Computed values

| crystal | space group | case | method | result |
|---|---|---|---|---|
| LiSnSb | #36 | - | PBEsol | density of states within about 0.2 eV of the Fermi energy 0.291 states/eV per atom |
| VTiCN | #160 | - | PBEsol | density of states within about 0.2 eV of the Fermi energy 0.409 states/eV per atom; avg. Fermi velocity v_F 4.399 10⁵ m/s |
| germanium(II) selenide | #194 | - | rev-vdW-DF2 | density of states within about 0.2 eV of the Fermi energy 0.144 states/eV per atom; energy relative to the rock-salt phase 71.99 meV atom⁻¹ |
| CaMg4La | F-43m | - | PBE+U | density of states within about 0.2 eV of the Fermi energy 0.667 states/eV per atom |
| Hf2CSi | Pmm2 | - | LDA | density of states within about 0.2 eV of the Fermi energy 0.399 states/eV per atom; avg. Fermi velocity v_F 2.816 10⁵ m/s |
| Ag5CuBi2 | #6 | - | LAK | density of states within about 0.2 eV of the Fermi energy 0.293 states/eV per atom |
| CoAgCu2 | #12 | (001) biaxial strain, ε = +2% | PBE | density of states within about 0.2 eV of the Fermi energy 0.885 states/eV per atom; avg. Fermi velocity v_F 2.850 10⁵ m/s; DOS spin polarization near E_F -63.07 %; largest on-site spin moment 1.605 Bohr magnetons; strain energy E_s 4.405 meV atom⁻¹; average in-plane stress (tensile positive) 2.773 GPa |
| AgHgIn6 | #187 | (0001) biaxial strain, ε = -1.5% | revPBE | density of states within about 0.2 eV of the Fermi energy 0.418 states/eV per atom |